Compound & Space group & System & Functional & Mean outward shift of the defect site's first shell of neighbours [Å] & Largest shift of a host atom [Å] \\
\hline
V$_4$WZr & F-43m & neutral vanadium-on-tungsten antisite, 24-atom supercell & r²SCAN & 0.000 & 0.009 \\
Ca$_2$Cu$_4$GaSi$_3$ & P-4m2 & Ca$_{\mathrm{Cu}}$[0] (site 1 of 3), 30-atom supercell & r²SCAN & 0.295 & 0.296 \\